Computed values

We ran a mean-field microkinetic model on rev-vdW-DF2 (worse than guessing on published processes) on two-step rhodium thermal ALD on a Rh(111) substrate with a Rh(hfacac)(CO)2–CH3OH pulse sequence (doses: 10 Pa for 2 s then 100 Pa for 10 s, with 5 s purges, hfac: hexafluoroacetylacetonate) (remark: this model missed its lab check; the model has no sink for the precursor's carbon, so any that stays limits growth; no growth of Rh; that may be false, as this functional puts deposition too far uphill) and found that its net per-cycle Rh growth at 300 °C is 0.00 atoms/nm².